Relaxed structures from a DFT study of interstitial H near the interface of amorphous ZrO2 on amorphous Al2O3

They can include metastable forms and reference structures, such as a clean host or a free molecule. Learned potentials proposed many of the starting structures, and made any amorphous part.

A periodic cell (Al104HO316Zr80, net moment 1 μB), relaxed in HSE06:
501
Lattice="11 11 0 -11 11 0 0 0 23.5601" pbc="T T T"
O 0.716 4.512 0.144
O 0.723 15.521 0.149
Al 3.297 18.143 0.104
Zr 0.044 17.57 0.159
Zr -0.041 6.523 0.277
Zr 1.18 9.505 0.255
O -4.143 7.137 0.43
Zr -6.355 13.235 0.4
Zr 4.62 13.197 0.415
Zr 1.17 20.47 0.386
O -1.383 3.035 0.538
O 3.885 5.364 0.506
O 7.089 7.237 0.493
O 2.354 11.18 0.499
O -1.394 14.1 0.525
O -8.654 11.143 0.575
O 3.757 16.413 0.564
Zr -2.867 12.799 0.794
Zr 8.105 12.772 0.786
O -2.21 10.866 0.914
Zr 8.05 8.874 1.046
Zr -3.151 9.068 1.073
Zr -6.399 9.989 1.068
Zr 4.467 9.99 1.06
O -0.906 19.266 1.062
O -1.39 7.909 1.15
O 1.669 18.558 1.257
O 1.233 7.712 1.442
O 8.546 10.921 1.411
O -6.613 7.739 1.473
O 4.319 7.725 1.455
O -3.589 4.983 1.574
O 0.883 12.971 1.625
O -3.553 15.99 1.596
O 0.884 1.888 1.683
O 6.289 9.75 1.74
Zr -5.687 5.722 1.948
Zr 5.384 5.726 1.956
O -4.651 10.096 2.023
O 4.345 11.998 1.989
O -6.619 12.094 1.99
O -5.961 14.648 2.035
O 4.975 14.612 1.996
O -0.838 5.581 2.094
O -0.76 16.852 2.112
Zr -0.003 3.715 2.215
O 0.527 10.029 2.178
Zr 0.044 14.838 2.156
O 0.792 20.8 2.381
O 3.135 9.795 2.613
O -3.915 12.599 2.596
O 6.948 12.599 2.578
O -7.637 9.85 2.729
Zr 2.031 11.614 2.725
Zr -8.864 11.555 2.775
Zr -0.424 8.334 2.915
O 1.631 4.304 3.083
O 8.493 8.932 3.104
O -2.518 9.142 3.135
O 1.63 15.322 3.108
Zr -0.308 19.058 3.064
Zr -2.642 5.35 3.343
O -4.27 6.745 3.308
Zr 2.953 7.868 3.26
Zr 3.02 18.935 3.286
O 3.911 6.079 3.384
O 6.67 6.681 3.392
Zr 7.438 10.763 3.372
Zr -2.664 16.357 3.387
O 3.973 17.122 3.436
O -1.499 3.556 3.643
Zr -5.749 13.331 3.561
Zr 5.172 13.359 3.607
O -1.454 14.638 3.581
Zr -3.653 10.802 3.739
O 1.149 7.201 3.914
O 1.288 18.072 3.883
O -7.654 12.564 4.133
O 3.285 12.572 4.088
O -1.885 11.781 4.19
O -3.992 14.932 4.212
O 6.96 14.954 4.194
O -1.587 7.015 4.282
O 9.013 11.681 4.268
O 0.983 11.738 4.449
O -1.582 17.96 4.385
O -5.001 9.492 4.538
O 6.114 9.623 4.48
O -9.976 11.698 4.479
Zr 2.767 4.803 4.601
O -6.49 14.823 4.733
O 4.424 14.888 4.704
Zr 2.685 15.983 4.651
Zr -3.518 7.939 4.855
Zr 7.491 7.95 4.892
O -0.136 9.073 4.886
Zr -2.576 13.537 4.995
O -0.055 19.96 4.958
O 3.496 8.384 5.091
O -4.449 12.391 5.106
Zr 8.326 13.507 5.051
O -7.553 8.348 5.201
O 6.428 12.538 5.196
Zr 10.427 10.822 5.538
Zr -0.62 10.88 5.544
O 1.796 3.331 5.657
O -3.459 6.013 5.678
Zr 0.141 7.173 5.746
O 8.566 9.547 5.714
O -2.615 9.758 5.65
O 1.833 14.391 5.67
O -3.446 16.998 5.735
Zr 2.331 12.393 5.949
O 1.741 5.878 6.042
Zr -8.626 12.364 5.989
Zr -5.075 15.702 6.017
Zr 5.863 15.739 5.976
Zr 4.801 9.459 6.148
Zr -0.097 18.151 6.089
Zr -6.21 9.391 6.226
O 1.594 16.926 6.164
O -0.962 1.958 6.272
O -6.808 11.38 6.336
O 4.138 11.409 6.292
O -0.958 12.953 6.308
O -0.776 16.159 6.295
O -0.73 5.438 6.441
O 4.254 5.862 6.486
O 4.148 16.861 6.46
O -3.208 3.573 6.683
O -4.489 8.266 6.657
O 6.509 8.343 6.652
O -3.239 14.473 6.68
O -9.696 10.864 6.801
O 1.288 10.865 6.767
Zr 0.757 4.148 7.215
O -6.042 14.214 7.218
O 4.912 14.269 7.189
Zr 0.748 15.109 7.233
O 1.092 8.042 7.34
Zr 5.739 12.42 7.446
Zr -2.515 5.388 7.544
Zr -5.224 12.348 7.531
O 1.112 19.098 7.455
Zr 2.945 6.869 7.626
Zr -3.139 9.545 7.644
Zr 7.824 9.74 7.579
O -1.065 10.419 7.572
O 9.937 10.491 7.596
O 7.789 11.844 7.614
Zr -2.451 16.237 7.555
O -3.213 11.768 7.701
Zr 2.874 17.886 7.669
O -1.55 18.261 7.681
O 1.616 2.348 7.928
O -2.035 7.562 7.856
O 3.773 8.728 7.928
O 5.825 10.367 7.914
O 1.597 13.31 7.916
O -4.574 5.318 7.957
O -7.23 8.697 8.014
O -5.149 10.284 7.992
O -4.508 16.255 7.997
Zr -1.415 1.645 8.249
Zr -1.464 12.576 8.278
O -0.931 3.751 8.404
Zr 0.746 9.827 8.415
O -0.979 14.725 8.436
O 1.639 5.443 8.483
O 1.571 16.433 8.54
Zr 0.75 20.877 8.476
O -6.984 11.979 8.916
O 4.013 12.003 8.904
Zr -5.854 15.207 9.037
Zr 5.117 15.233 9.019
O 6.176 13.426 9.217
O -4.813 13.393 9.276
O 4.141 6.058 9.434
O 4.103 17.051 9.445
O 0.033 0.759 9.518
O 8.376 9.252 9.463
Zr 4.321 10.043 9.532
O -0.001 11.703 9.518
O -2.368 5.595 9.564
O -2.56 9.473 9.633
Zr -6.671 10.024 9.574
O -2.374 16.577 9.582
O 3.26 3.639 9.758
O -8.794 10.418 9.824
O 2.202 10.409 9.766
Zr -8.714 12.78 9.784
Zr 2.26 12.758 9.775
O 3.248 14.623 9.769
Zr -1.516 18.434 9.921
Zr -1.587 7.514 9.95
O 0.084 8.686 10.016
O 0.066 19.715 10.049
O -2.018 2.205 10.107
O -2.032 13.175 10.134
O -5.202 8.506 10.198
O 5.777 8.52 10.166
O 2.322 7.398 10.286
O 2.287 18.385 10.309
Zr 2.202 5.337 10.454
Zr 2.168 16.322 10.484
Zr -1.364 4.099 10.614
O 0.845 14.732 10.648
Zr -1.375 15.055 10.632
O 0.863 3.781 10.654
O 5.844 10.967 10.676
O -5.216 10.96 10.763
O -0.394 6.099 11.109
Zr -6.509 7.267 11.093
Zr 4.49 7.291 11.089
Zr 5.591 12.904 11.091
O -5.381 15.053 11.079
O 5.621 15.058 11.055
O -0.356 17.074 11.105
Zr 7.3 9.633 11.177
Zr -3.73 9.666 11.248
Zr -5.378 12.905 11.162
O 3.667 9.131 11.435
Zr -0.784 0.886 11.457
O -7.329 9.098 11.461
Zr -0.814 11.844 11.464
O -7.294 12.648 11.474
O 3.691 12.583 11.456
O -2.598 7.874 11.621
Zr 1.562 8.942 11.553
O -2.539 18.87 11.587
Zr 1.568 19.939 11.573
O 1.306 1.472 11.745
O 1.285 12.432 11.742
O 8.252 11.342 11.905
O -2.792 11.387 11.966
O -2.733 4.483 12.133
O -0.798 2.762 12.245
O 3.262 5.913 12.192
O -4.835 6.568 12.221
O 6.185 6.575 12.197
O -2.738 15.469 12.15
O 3.262 16.912 12.205
Al -4.453 4.84 12.271
O -0.05 10.097 12.291
O -0.811 13.73 12.259
Al -4.458 15.845 12.286
O -0.021 21.134 12.281
Al 0.903 3.212 12.369
Al 0.891 14.174 12.365
Al -0.222 6.295 12.87
Al -8.262 12.243 12.926
Al 2.723 12.211 12.919
O 6.463 13.096 12.906
Al -0.209 17.281 12.874
O 1.15 7.466 13.006
O -4.531 13.132 12.974
O 1.146 18.462 13.024
Al -3.461 7.361 13.146
O 6.973 9.115 13.139
Al -3.433 18.364 13.105
O 0.682 4.805 13.241
O -4.024 9.117 13.216
O 0.69 15.783 13.216
O -8.877 10.49 13.409
O 2.109 10.459 13.403
Al 8.116 12.346 13.49
Al -2.883 12.355 13.54
O 2.217 13.892 13.539
O 2.213 2.914 13.561
O -1.891 6.337 13.704
O -1.882 17.334 13.684
Al 2.756 6.585 13.803
O 4.229 11.649 13.84
O -6.75 11.659 13.832
O 9.833 11.768 13.828
Al 2.763 17.588 13.809
O -1.173 11.748 13.853
O -4.365 4.633 14.033
O -4.37 15.64 14.049
Al -2.58 4.572 14.133
O -7.446 8.196 14.15
O 3.567 8.184 14.12
Al -10.672 10.691 14.051
Al 0.315 10.663 14.066
Al -2.582 15.568 14.132
O -2.348 2.835 14.426
Al -7.417 10.028 14.438
Al 3.58 10.01 14.432
Al -5.375 12.537 14.43
Al 5.624 12.529 14.388
O -2.337 13.837 14.457
O 4.389 5.867 14.658
O -3.968 11.478 14.743
O 7.034 11.466 14.687
O 4.394 16.873 14.655
Al 6.858 9.693 14.817
Al 1.528 15.069 14.84
Al 1.511 4.091 14.857
O -4.227 7.32 14.925
O 6.788 7.341 14.884
Al -4.142 9.708 14.877
O 0.848 1.205 15.084
Al -0.783 2.132 15.078
O 0.861 12.185 15.067
Al -0.765 13.12 15.084
Al -6.093 7.542 15.188
Al 4.918 7.541 15.168
O 1.959 16.813 15.248
O 1.95 5.837 15.264
Al -5.59 15.623 15.308
Al 5.415 15.624 15.291
O -5.823 9.505 15.446
O 5.188 9.498 15.414
O -0.195 9.647 15.43
O -0.183 20.653 15.388
O -0.181 3.838 15.509
O 5.234 13.827 15.536
O -0.164 14.829 15.492
O -5.771 13.824 15.584
O 8.235 9.186 15.803
O -2.781 9.177 15.87
O -2.576 5.207 15.976
O -7.937 10.81 15.96
O 3.041 10.756 15.964
O -2.568 16.222 15.958
Al -2.8 7.302 16.09
Al -2.784 18.316 16.056
O 2.372 3.193 16.181
Al -8.826 12.342 16.231
Al 2.176 12.306 16.225
O 2.382 14.159 16.165
O -1.032 7.085 16.414
O -1.014 18.09 16.368
Al 9.321 10.427 16.523
O -1.354 12.223 16.492
O 9.611 12.227 16.476
Al -0.775 5.187 16.634
Al -1.671 10.424 16.571
Al -0.765 16.186 16.603
Al 0.036 8.465 16.728
Al 0.056 19.467 16.678
O -6.689 7.347 16.845
O 4.338 7.38 16.832
Al 2.225 6.25 17.004
Al 2.238 17.241 16.987
O -5.148 15.905 17.054
O 5.83 15.871 17.055
Al -6.665 10.311 17.181
Al 4.328 10.296 17.184
Al 5.484 13.418 17.308
O 1.623 18.92 17.337
O 1.606 7.919 17.377
O 5.257 11.746 17.411
Al -5.494 13.408 17.351
Al -3.383 4.678 17.519
O -5.696 11.729 17.48
O 7.228 13.856 17.541
Al -3.365 15.674 17.498
O 0.691 16.509 17.545
O 0.686 5.523 17.581
O -3.751 13.86 17.554
O -3.626 18.171 17.647
O -3.657 7.099 17.67
Al -2.467 12.68 17.743
Al 8.489 12.66 17.731
O -2.979 11.009 17.798
O 8.008 10.98 17.78
O -0.65 20.715 17.803
O -0.659 9.705 17.866
O -8.549 12.542 17.94
O 2.413 12.517 17.937
Al 2.518 3.382 17.973
Al -5.396 7.602 17.988
Al 5.633 7.63 17.968
Al 2.488 14.361 17.958
O -1.445 4.375 18.127
O 3.166 5.188 18.073
O -1.449 15.361 18.089
O 3.15 16.152 18.053
O -5.469 9.327 18.168
O 5.544 9.354 18.193
O 2.962 10.049 18.421
O -8.028 10.076 18.403
Al 4.873 4.989 18.612
O 4.354 14.139 18.558
O -6.62 14.171 18.562
Al 4.848 15.951 18.603
Al -4.137 10.255 18.842
Al 2.088 8.654 18.92
Al 6.903 10.228 18.877
Al 2.135 19.654 18.875
O 1.148 3.564 19.148
O 1.116 14.542 19.134
O -3.395 16.142 19.237
Al 0.114 16.065 19.227
O -1.882 2.031 19.304
O -3.404 5.107 19.275
Al 0.116 5.059 19.262
O -5.74 6.55 19.33
O 5.315 6.595 19.326
O -1.818 13.034 19.313
Al -2.989 6.946 19.444
Al 2.629 11.494 19.448
Al -2.958 17.964 19.416
Al -0.315 21.38 19.413
Al -0.377 10.357 19.516
Al -8.351 11.516 19.455
O -3.314 8.85 19.597
O -1.226 17.819 19.625
O -1.269 6.819 19.721
O 7.71 8.852 19.659
Al -2.215 14.824 19.745
Al -2.21 3.808 19.77
O -10.171 11.646 19.753
O 0.814 11.606 19.77
O 0.672 19.982 19.826
O 0.638 8.96 19.906
O 3.006 7.904 20.206
O -4.332 11.416 20.237
O 1.133 17.221 20.184
O 3.035 18.917 20.175
O 1.073 6.214 20.298
O 6.689 11.408 20.257
Al 0.956 2.326 20.401
Al 0.932 13.295 20.373
O -5.72 15.446 20.42
O 5.305 15.393 20.407
O -8.286 13.025 20.464
O 2.694 12.993 20.461
O 9.445 10.771 20.577
Al -7.072 14.241 20.604
Al 3.927 14.196 20.57
Al 0.022 18.539 20.593
O -0.763 4.164 20.75
Al -0.034 7.544 20.703
O -1.599 10.763 20.69
Al 8.254 12.25 20.698
Al -2.748 12.252 20.67
O -0.8 15.236 20.743
O 3.72 10.632 20.766
O -7.317 10.659 20.78
O -3.278 14.009 20.905
O 7.794 13.992 21.021
Al 2.702 17.308 21.018
Al -5.292 6.054 21.099
Al 5.777 6.067 21.093
Al 2.658 6.31 21.07
O -3.789 7.005 21.129
O -3.703 17.98 21.128
Al -3.759 8.757 21.29
Al 3.977 8.892 21.344
O 2.943 4.544 21.4
Al 7.268 8.708 21.362
Al -7.066 8.892 21.379
Al -5.75 11.274 21.415
Al 5.262 11.27 21.426
O 2.979 15.526 21.351
O -5.367 9.378 21.548
O 5.672 9.364 21.626
O -5.984 13.242 21.616
O 5.019 13.193 21.584
Al -4.638 14.445 21.819
Al 6.337 14.423 21.795
O -6.648 6.94 21.94
O 4.397 6.946 21.888
O 0.447 2.388 22.127
O 0.435 13.443 22.093
Al 9.528 10.614 22.327
O 0.054 19.043 22.295
O 0.054 8.057 22.423
O -2.595 12.152 22.429
O -4.604 5.035 22.499
O 8.454 11.996 22.482
O -4.553 16.066 22.505
Al -0.655 3.827 22.577
O -2.702 9.253 22.571
O 8.387 9.289 22.596
Al -1.624 10.687 22.551
Al -0.67 14.863 22.557
O 1.966 17.349 22.672
O 2.037 6.413 22.808
O -1.624 5.446 22.934
O -7.876 8.905 23.04
O 0.094 10.953 22.985
O -1.583 16.507 22.961
O 3.188 8.896 23.052
Al 2.495 15.554 23.117
O 0.059 21.923 23.09
Al 2.492 4.558 23.171
O -5.864 11.348 23.207
O 5.107 11.311 23.216
H -4.808 7.466 23.372
Al 1.264 12.542 23.448
O 2.776 13.787 23.43
Al 1.28 1.521 23.511
O 2.764 2.785 23.48
Al -3.281 5.599 23.494
Al 3.57 7.079 23.51
O -4.425 13.736 23.507
O 6.547 13.687 23.483
Al -3.258 16.694 23.513

A periodic cell (Al104HO316Zr80, charge -1), relaxed in HSE06:
501
Lattice="11 11 0 -11 11 0 0 0 23.5601" pbc="T T T"
Al -3.267 5.603 0.016
H -5.043 9.039 0.054
O 0.728 15.524 0.117
O 0.73 4.516 0.153
Zr 0.021 17.544 0.201
Zr -0.034 6.536 0.26
Zr 1.129 9.494 0.275
Zr 1.222 20.496 0.297
Zr -6.352 13.209 0.386
Zr 4.626 13.229 0.443
O -1.359 3.026 0.546
O 3.884 5.382 0.506
O 6.925 7.187 0.493
O 2.334 11.149 0.502
O -8.627 11.174 0.493
O -1.385 14.059 0.53
O 3.901 16.365 0.5
O -4.056 7.028 0.678
Zr -2.875 12.745 0.793
Zr 8.108 12.778 0.791
O -2.288 10.823 0.921
Zr -3.281 8.901 1.022
Zr 7.905 8.851 1.041
Zr -6.407 9.99 1.046
O -1.311 8.004 1.092
Zr 4.404 10.006 1.052
O -1.208 19.057 1.054
O 1.263 7.693 1.443
O 8.49 10.9 1.363
O 1.317 18.674 1.437
O -6.669 7.71 1.497
O 4.287 7.748 1.457
O -3.549 4.821 1.629
O 0.874 12.927 1.626
O -3.553 15.972 1.573
O 0.92 1.921 1.653
O 6.206 9.769 1.783
Zr -5.567 5.74 1.931
Zr 5.408 5.744 1.923
O -4.691 10.02 2.045
O -6.627 12.047 1.969
O 4.3 12.012 1.996
O -5.964 14.623 2.015
O 4.996 14.601 2.042
O -0.834 5.613 2.104
O -0.797 16.688 2.074
Zr 0.024 3.742 2.208
O 0.528 10.012 2.21
Zr 0.008 14.777 2.154
O 0.598 20.981 2.211
O 6.928 12.598 2.544
O -7.798 9.787 2.628
O 3.13 9.801 2.648
O -3.941 12.55 2.587
Zr -8.903 11.57 2.744
Zr 2.032 11.604 2.744
Zr -0.442 8.313 2.91
Zr -0.327 19.228 2.908
O 1.655 15.284 3.037
O 1.648 4.312 3.097
O 8.463 8.991 3.093
O -2.569 9.05 3.112
Zr 2.951 7.86 3.257
Zr -2.623 16.356 3.343
Zr 3.017 18.874 3.284
Zr -2.618 5.299 3.365
O 3.936 6.078 3.378
O -4.294 6.642 3.411
Zr 7.41 10.782 3.382
O 3.957 17.076 3.405
O -4.288 17.689 3.351
Zr -5.746 13.316 3.542
Zr 5.193 13.322 3.612
O -1.435 14.617 3.632
O -1.454 3.543 3.658
Zr -3.635 10.752 3.713
O 1.145 7.197 3.916
O 1.217 18.095 3.913
O -7.65 12.537 4.109
O 3.286 12.58 4.11
O -1.886 11.757 4.177
O -3.984 14.922 4.19
O 7.006 14.912 4.243
O -1.583 6.994 4.304
O 9.023 11.672 4.254
O -1.529 17.989 4.289
O -4.999 9.468 4.549
O 6.125 9.611 4.484
O -9.979 11.711 4.462
O 0.998 11.723 4.473
Zr 2.804 4.809 4.614
Zr 2.744 15.833 4.569
O -6.471 14.803 4.729
O 4.475 14.838 4.753
O -0.006 20.059 4.814
Zr -3.507 7.899 4.883
Zr 7.529 7.955 4.861
O -0.147 9.066 4.892
Zr -2.604 13.52 5.005
O 3.501 8.362 5.097
O -4.446 12.379 5.106
O 6.482 12.467 5.148
Zr 8.356 13.48 5.067
O -7.553 8.337 5.174
Zr 10.41 10.826 5.548
Zr -0.615 10.878 5.537
O -2.615 9.739 5.64
O 1.767 14.342 5.64
O 1.825 3.323 5.659
O -3.416 5.985 5.745
Zr 0.142 7.161 5.743
O 8.6 9.509 5.74
O -3.41 17.01 5.698
Zr 0.18 18.164 5.743
O 1.743 5.87 6.039
Zr -8.623 12.347 5.964
Zr 2.356 12.377 5.979
Zr -5.045 15.7 5.991
Zr 5.923 15.706 6.019
Zr 4.827 9.428 6.144
O 1.752 16.86 6.073
Zr -6.199 9.38 6.223
O -0.932 1.929 6.289
O -6.801 11.362 6.327
O 4.186 11.39 6.294
O -0.966 12.95 6.298
O -0.712 5.412 6.443
O 4.245 5.827 6.459
O -0.712 16.451 6.469
O 4.274 16.87 6.524
O 6.494 8.288 6.611
O -3.178 3.516 6.719
O -4.48 8.254 6.675
O -3.187 14.549 6.664
O -9.673 10.835 6.783
O 1.307 10.863 6.789
Zr 0.764 4.121 7.213
O -6.006 14.204 7.199
O 4.968 14.214 7.206
Zr 0.755 15.136 7.224
O 1.091 8.032 7.342
O 1.07 19.032 7.36
Zr -5.228 12.33 7.53
Zr 5.795 12.344 7.47
Zr -2.473 5.343 7.574
Zr 2.943 6.851 7.608
Zr -3.126 9.542 7.643
Zr 7.888 9.52 7.648
O -1.062 10.418 7.566
O 9.971 10.438 7.598
O 7.815 11.766 7.615
Zr -2.48 16.362 7.579
Zr 2.938 17.847 7.646
O -3.211 11.779 7.692
O 1.626 2.324 7.924
O -2.015 7.552 7.871
O 3.771 8.697 7.926
O 5.858 10.291 7.947
O 1.624 13.341 7.919
O -2.075 18.532 7.931
O -4.521 5.256 8.01
O -7.252 8.692 8.001
O -5.146 10.268 7.99
O -4.529 16.278 7.981
Zr -1.441 1.591 8.257
Zr -1.455 12.596 8.27
O -0.932 3.735 8.412
Zr 0.742 9.812 8.416
O -0.952 14.738 8.408
Zr 0.762 20.82 8.439
O 1.643 5.42 8.478
O 1.634 16.423 8.505
O -6.983 11.963 8.915
O 4 11.958 8.884
Zr -5.857 15.195 9.018
Zr 5.139 15.187 9.03
O -4.82 13.383 9.275
O 6.18 13.366 9.254
O 4.137 6.04 9.424
O 0.034 0.733 9.518
Zr 4.325 10.01 9.519
O 0.013 11.713 9.506
O 4.135 17.032 9.456
O -2.353 5.585 9.59
O -2.559 9.474 9.631
O 8.454 9.492 9.638
Zr -6.674 10.015 9.576
O -2.362 16.572 9.603
O 3.267 3.615 9.755
O -8.796 10.398 9.812
O 2.199 10.38 9.78
Zr -8.734 12.749 9.778
Zr 2.283 12.741 9.764
O 3.256 14.611 9.767
Zr -1.584 7.506 9.957
O 0.081 8.682 10.024
Zr -1.584 18.502 9.976
O 0.085 19.683 10.03
O -2.019 2.189 10.11
O -2.015 13.192 10.124
O -5.203 8.505 10.2
O 5.802 8.5 10.162
O 2.313 7.381 10.278
O 2.309 18.376 10.305
Zr 2.206 5.323 10.449
Zr 2.2 16.318 10.47
Zr -1.357 4.08 10.62
Zr -1.358 15.08 10.626
O 0.863 3.766 10.656
O 5.776 10.949 10.726
O 0.848 14.771 10.659
O -5.219 10.962 10.765
O -0.384 6.093 11.113
Zr -6.501 7.263 11.098
Zr 4.503 7.271 11.075
Zr 5.62 12.89 11.142
O 5.634 15.04 11.068
O -5.371 15.059 11.067
O -0.388 17.096 11.124
Zr -3.726 9.675 11.246
Zr 7.267 9.677 11.235
Zr -5.403 12.909 11.158
O 3.674 9.096 11.437
Zr -0.81 0.862 11.45
Zr 1.568 8.933 11.542
O -7.331 9.093 11.463
Zr -0.804 11.857 11.455
O -7.315 12.621 11.473
O 3.704 12.611 11.459
O -2.601 7.879 11.622
O -2.606 18.887 11.629
Zr 1.563 19.931 11.561
O 1.284 1.452 11.749
O 1.299 12.449 11.729
O -2.785 11.395 11.956
O 8.202 11.401 11.953
O -0.808 2.742 12.244
O -2.729 4.475 12.15
O 3.258 5.912 12.191
O -4.832 6.56 12.226
O 6.167 6.573 12.214
O -2.726 15.474 12.154
O 3.261 16.9 12.21
Al -4.449 4.831 12.285
O -0.038 10.11 12.285
O -0.801 13.732 12.257
Al -4.445 15.846 12.277
O -0.047 21.111 12.281
Al 0.892 3.196 12.369
Al 0.896 14.188 12.366
Al -0.218 6.29 12.872
Al -8.281 12.232 12.93
Al 2.731 12.225 12.914
Al -0.219 17.287 12.882
O 1.152 7.464 13.01
O -4.548 13.127 12.968
O 6.459 13.132 12.962
O 1.148 18.46 13.026
Al -3.461 7.365 13.144
Al -3.471 18.374 13.146
O 0.667 4.791 13.243
O -4.03 9.12 13.211
O 6.949 9.129 13.201
O 0.675 15.786 13.24
O -8.89 10.473 13.397
O 2.112 10.483 13.409
Al -2.888 12.363 13.53
Al 8.114 12.367 13.529
O 2.213 13.898 13.549
O 2.21 2.91 13.551
O -1.89 6.344 13.704
O -1.892 17.347 13.705
Al 2.757 6.595 13.802
O 4.241 11.655 13.835
O 9.825 11.76 13.847
Al 2.755 17.586 13.812
O -6.776 11.665 13.858
O -1.176 11.755 13.851
O -4.366 4.636 14.05
O -4.361 15.657 14.041
Al 0.315 21.68 14.048
Al -2.577 4.578 14.136
O -7.447 8.187 14.146
O 3.553 8.203 14.143
Al 0.313 10.677 14.062
Al -2.577 15.58 14.133
O -2.334 2.845 14.45
Al -7.433 10.017 14.437
Al 3.573 10.027 14.441
Al -5.387 12.538 14.44
Al 5.616 12.54 14.42
O -2.34 13.846 14.45
O 4.387 5.886 14.652
O -3.971 11.483 14.732
O 7.029 11.489 14.735
O 4.386 16.871 14.671
Al 1.514 15.079 14.85
Al 1.517 4.085 14.852
O -4.228 7.32 14.922
O 6.77 7.329 14.916
Al -4.147 9.716 14.871
Al 6.848 9.719 14.863
O 0.855 1.198 15.07
Al -0.771 2.128 15.088
O 0.848 12.199 15.08
Al -0.777 13.127 15.088
Al -6.092 7.543 15.189
Al 4.904 7.554 15.183
O 1.952 5.832 15.258
Al -5.583 15.649 15.295
Al 5.414 15.627 15.307
O 1.948 16.824 15.262
O -5.828 9.504 15.433
O 5.176 9.512 15.447
O -0.194 9.657 15.425
O -0.193 20.651 15.397
O -0.168 3.832 15.519
O -0.172 14.836 15.516
O 5.219 13.829 15.569
O -5.77 13.863 15.552
O 8.226 9.184 15.83
O -2.78 9.181 15.855
O -2.571 5.212 15.974
O -7.981 10.758 15.964
O 3.047 10.793 15.968
O -2.571 16.226 15.972
Al -2.796 7.306 16.081
Al -2.79 18.309 16.071
O 2.38 3.179 16.171
Al -8.823 12.323 16.224
Al 2.166 12.33 16.232
O 2.373 14.179 16.176
O -1.03 7.093 16.403
O -1.018 18.093 16.388
Al 9.322 10.426 16.536
O -1.378 12.229 16.489
O 9.625 12.224 16.488
Al -0.773 5.186 16.628
Al -1.679 10.43 16.564
Al -0.767 16.193 16.626
Al 0.032 8.474 16.722
Al 0.051 19.47 16.689
O 4.323 7.373 16.844
O -6.675 7.371 16.852
Al 2.221 6.255 16.999
Al 2.23 17.25 16.999
O -5.157 15.909 17.054
O 5.839 15.879 17.063
Al -6.664 10.306 17.163
Al 4.322 10.309 17.191
O -5.751 11.767 17.336
Al -5.511 13.437 17.315
Al 5.486 13.42 17.337
O 1.621 18.931 17.348
O 1.606 7.929 17.365
Al -3.373 4.672 17.518
O 5.27 11.745 17.46
Al -3.376 15.685 17.509
O 0.677 5.538 17.574
O -3.763 13.869 17.553
O 7.233 13.853 17.551
O 0.685 16.534 17.58
O -3.641 7.112 17.666
Al -2.495 12.673 17.742
Al 8.501 12.662 17.739
O -3.635 18.162 17.66
O -2.994 11 17.791
O 8.007 10.985 17.79
O -0.651 20.715 17.817
O -0.664 9.717 17.861
O -8.585 12.534 17.934
O 2.417 12.534 17.943
Al 2.5 3.377 17.965
Al -5.376 7.623 17.99
Al 5.622 7.628 17.977
Al 2.496 14.376 17.97
O -1.454 4.362 18.114
O 3.151 5.184 18.065
O -1.447 15.376 18.109
O 3.153 16.173 18.065
O -5.438 9.357 18.159
O 5.525 9.35 18.194
O -8.012 10.079 18.422
O 2.951 10.066 18.418
O -6.637 14.166 18.544
Al 4.855 4.986 18.606
O 4.355 14.159 18.566
Al 4.855 15.972 18.613
Al 2.085 8.665 18.908
Al -4.089 10.219 18.883
Al 6.875 10.246 18.872
Al 2.123 19.671 18.883
O 1.12 3.575 19.126
O 1.125 14.558 19.144
O -1.863 2.017 19.314
O -3.401 5.102 19.272
Al 0.099 5.085 19.256
O -5.713 6.566 19.328
O 5.297 6.588 19.328
O -1.823 13.032 19.302
O -3.396 16.144 19.251
Al 0.115 16.07 19.259
Al -2.961 6.936 19.433
Al -2.972 17.968 19.433
Al -0.335 21.382 19.433
Al -0.385 10.366 19.52
Al -8.38 11.531 19.453
Al 2.623 11.51 19.452
O -3.252 8.832 19.611
O -1.232 6.773 19.683
O 7.669 8.854 19.653
Al -2.214 14.822 19.746
O -1.243 17.848 19.671
Al -2.211 3.798 19.77
O 0.808 11.617 19.77
O -10.197 11.654 19.759
O 0.663 19.989 19.848
O 0.63 8.963 19.887
O 3.001 7.92 20.197
O -4.326 11.463 20.191
O 3.007 18.919 20.188
O 1.091 6.216 20.284
O 6.673 11.408 20.267
O 1.098 17.217 20.278
Al 0.925 2.348 20.385
O -8.312 13.052 20.442
Al 0.925 13.306 20.381
O -5.724 15.436 20.399
O 5.292 15.41 20.422
O 2.688 13.011 20.466
O 9.418 10.742 20.595
Al -7.082 14.246 20.596
Al 3.914 14.22 20.597
Al 0.004 18.562 20.642
Al -0.022 7.539 20.681
O -1.603 10.759 20.703
Al 8.248 12.24 20.701
Al -2.738 12.251 20.67
O -0.793 15.216 20.743
O -0.768 4.161 20.754
O -7.367 10.698 20.798
O 3.703 10.652 20.767
O -3.257 14.01 20.92
O 7.772 13.978 20.993
Al -5.232 6.043 21.103
Al 5.758 6.056 21.093
Al 2.668 6.321 21.064
O -3.742 6.981 21.108
Al 2.686 17.322 21.061
O -3.73 17.986 21.139
Al -3.776 8.713 21.297
Al -7.063 8.938 21.324
Al 3.949 8.911 21.346
O -5.37 9.41 21.319
O 2.95 4.555 21.393
Al 7.225 8.718 21.351
Al -5.751 11.288 21.367
Al 5.242 11.291 21.44
O 2.953 15.546 21.381
O 5.64 9.378 21.64
O -5.989 13.235 21.592
O 5.009 13.212 21.594
Al -4.636 14.425 21.814
Al 6.345 14.426 21.808
O -6.605 6.933 21.877
O 4.38 6.947 21.882
O 0.449 2.401 22.121
O 0.428 13.424 22.099
O 0.061 8.047 22.391
Al 9.488 10.597 22.356
O -2.625 12.127 22.427
O 0.086 19.071 22.351
O -4.544 5.034 22.502
O 8.457 12.01 22.48
O -4.571 16.044 22.489
Al -0.654 3.833 22.59
O -2.722 9.209 22.572
O 8.324 9.283 22.605
Al -1.669 10.655 22.591
Al -0.675 14.851 22.562
O 2.029 6.413 22.796
O 2.056 17.416 22.795
O -1.608 16.491 22.945
O -1.613 5.441 22.962
O -7.795 8.885 23.038
O 3.155 8.897 23.041
O 0.052 10.944 23.011
O 0.057 21.9 23.047
Al 2.503 4.574 23.166
O -5.864 11.324 23.166
O 5.083 11.333 23.228
Al 2.517 15.563 23.157
Al 1.311 1.558 23.481
O 2.784 2.804 23.454
Al 3.551 7.093 23.512
Al 1.254 12.523 23.453
O -4.434 13.708 23.498
O 6.55 13.681 23.479
O 2.77 13.786 23.453
Al -3.283 16.695 23.495
Al 3.602 18.096 23.517
